DFT results

With r2SCAN, we obtain for ScGe2 (space group Cmcm) a room-temperature resistivity of 19.3 μΩ·cm.

With PBEsol, we obtain for Sc4TaN5 (space group I4/m) a room-temperature resistivity of 17.6 μΩ·cm.

Calculations on Sc5Hf3N8 (space group R-3m) with r2SCAN yield a room-temperature resistivity of 10.1 μΩ·cm.

With r2SCAN, we obtain for Ta6GaC4 (space group Cmcm) a room-temperature resistivity of 65.1 μΩ·cm.

With r2SCAN, we obtain for Nb5Sb4 (space group I4/m) a room-temperature resistivity of 53.4 μΩ·cm.

Calculations on Ho3S4 (space group Cmmm) with r2SCAN yield a room-temperature resistivity of 25.0 μΩ·cm.

With r2SCAN, we obtain for Sm2NiP2 (space group P63/mmc) a room-temperature resistivity of 39.0 μΩ·cm.

With r2SCAN, we obtain for CuSb (space group P6_3/mmc) a room-temperature resistivity of 12.8 μΩ·cm.

With r2SCAN, we obtain for HfZrC2 (space group P4/mmm) a room-temperature resistivity of 16.5 μΩ·cm.

Measurements on ZrC (Fm-3m) find a resistivity of 70 μΩ cm (298 K). With PBEsol, we obtain for B1 ZrC a room-temperature resistivity of 16.1 μΩ·cm.

With PBEsol, we obtain for ScCoNiSi3 (space group I4/mmm) a room-temperature resistivity of 36.0 μΩ·cm.

With r2SCAN, we obtain for TiV2C3 (space group C2/m) a room-temperature resistivity of 38.9 μΩ·cm.

With r2SCAN, we obtain for La5Hg2 (space group C2/c) a room-temperature resistivity of 316.6 μΩ·cm.

With r2SCAN, we obtain for HfNb3C4 (space group Pm-3m) a room-temperature resistivity of 25.2 μΩ·cm.

Calculations on Ba3O2Cl (space group P-3m1) with r2SCAN yield a room-temperature resistivity of 61.4 μΩ·cm.

Calculations on Ti3SiN2 (space group P6_3/mmc) with PBEsol yield a room-temperature resistivity of 45.3 μΩ·cm.

With r2SCAN, we obtain for Ta7Mo5 (space group P4/mmm) a room-temperature resistivity of 11.0 μΩ·cm.

Calculations on ZrNbB3 (space group Cmcm) with PBEsol yield a room-temperature resistivity of 9.0 μΩ·cm.

With PBEsol, we obtain for Nb6GaC4 (space group Cmcm) a room-temperature resistivity of 49.3 μΩ·cm.

Calculations on Ba2CaGe2N2 (space group P2_1/m) with PBEsol yield a room-temperature resistivity of 57.6 μΩ·cm.